Q: What does hybrid DFT (HSE06) give for BiCr(PO$_{4}$)$_{2}$ [P$\bar{3}$m1]?
A: The maximum absolute local magnetic moment on Cr (atomic-sphere integration) is 2.43 μ_B.

Q: What does hybrid DFT (HSE06) give for EuCr(PO$_{4}$)$_{2}$ [C2/c]?
A: The maximum absolute local magnetic moment on Eu (atomic-sphere integration) is 5.95 μ_B and the maximum absolute local magnetic moment on Cr (atomic-sphere integration) is 2.38 μ_B.

Q: What does hybrid DFT (HSE06) give for KNi$_{3}$(PO$_{4}$)(P$_{2}$O$_{7}$) [P2$_{1}$/c]?
A: The maximum absolute local magnetic moment on Ni (atomic-sphere integration) is 1.76 μ_B.

Task: estimate the hybrid DFT (HSE06) result for potassium nickel rhodium oxide (K$_{2}$NiRh$_{2}$O$_{6}$) [C2/m].
Answer: maximum absolute local magnetic moment on Ni (atomic-sphere integration) 1.61 μ_B and maximum absolute local magnetic moment on Rh (atomic-sphere integration) 0.55 μ_B